- Ca5OSe4 (I-4m2, #119): r²SCAN+D3(BJ) average electron effective mass 1.08 mₑ
- GaInNa2H4 (Amm2, #38): r²SCAN+D4 (remark: doubtful) average electron effective mass 0.33 mₑ